First-principles data

Within r2SCAN+rVV10, Cs3PrEr2Te6 in C2/m is found to have an E_form of -1.65 eV per atom.
Within r2SCAN, GdCuAl₂ in Cmmm is found to have an average volume of gadolinium atoms by Bader partitioning of 19.1 Å3, an average volume of copper atoms by Bader partitioning of 23.8 Å3 and an average volume of aluminum atoms by Bader partitioning of 17.0 Å3.
Within r2SCAN, Zr₃GaC₂ in P6₃/mmc is found to have a color coordinate L* of 75, a CIELAB red-green coordinate a* of -2, a colour coordinate b* of 4 and a chroma (C*ab) of 5.
MoPd₂Ge₃ in Pmc2₁ was studied in r2SCAN, where its average volume of molybdenum atoms by Bader partitioning equals 15.1 Å3, its average volume of palladium atoms by Bader partitioning equals 17.0 Å3 and its average volume of germanium atoms by Bader partitioning equals 15.2 Å3.